crystal; space group; theory; remark; result
monoclinic La3Ga5NbO14; #5; r²SCAN; elastically unstable; "elastic constant (C11) 187 GPa; elastic constant (C12) 95.5 GPa; elastic constant (C13) 99.6 GPa; elastic constant (C22) 179 GPa; elastic constant (C23) 107 GPa; elastic constant (C33) 259 GPa"
triclinic C16H12CoN8; #2; r2SCAN+rVV10; -; "elastic constant (C11) 28.1 GPa; elastic constant (C12) 29.2 GPa; elastic constant (C13) 18.7 GPa; elastic constant (C22) 54.9 GPa; elastic constant (C23) 24.3 GPa; elastic constant (C33) 24.9 GPa"
triclinic Ca4RuN4; #2; r²SCAN; -; "elastic constant (C44) 52.7 GPa; elastic constant (C55) 39.4 GPa; elastic constant (C66) 54.0 GPa; elastic constant (C14) -5.4 GPa; elastic constant (C15) -10.5 GPa; elastic constant (C16) -2.6 GPa"
tetragonal Y2Sc2Sn2N; #139; r²SCAN; -; "elastic constant (C11) 168 GPa; elastic constant (C12) 57.6 GPa; elastic constant (C13) 41.9 GPa; elastic constant (C33) 159 GPa; elastic constant (C44) 38.3 GPa; elastic constant (C66) 90.1 GPa"
trigonal SrCa2O3; #164; r²SCAN; -; "elastic constant (C11) 199 GPa; elastic constant (C12) 60.2 GPa; elastic constant (C13) 61.6 GPa; elastic constant (C33) 204 GPa; elastic constant (C44) 75.5 GPa; elastic constant (C14) 3.2 GPa"
monoclinic Ba3Al2S6; #15; r2SCAN+rVV10; -; elastic constant (C46) -2.1 GPa
monoclinic Y2CuB4O10; #14; r²SCAN; -; elastic constant (C46) 1.3 GPa
orthorhombic NaFeCl4; #19; r2SCAN+U+rVV10; -; "elastic constant (C44) 6.8 GPa; elastic constant (C55) 7.9 GPa; elastic constant (C66) 8.0 GPa"